Calculated properties

[MACE-MPA-0 (machine-learned potential)] Ag2 O4 Sn1 Zn1 [No. 164]: average volume per atom = 14.5 A^3/atom
[PBEsol] ZrMoN2 [P-3m1]: average volume per atom = 10.8 A^3/atom